According to HSE06 hybrid DFT, AgCuCl2 (space group P3m1) ((0001) plane strained biaxially by +1.2%) has a calculated band gap of 2.1 eV.